Simulation summary

Task: estimate the LDA (VWN) result for cubic Nb₆BiSb (Pm3̄, cubic) (remark: doubtful: it includes the strain energy of another functional's geometry).
Answer: energy of mixing from Nb3Sb and Nb3Bi in the Pm-3n structure 3.122 meV/atom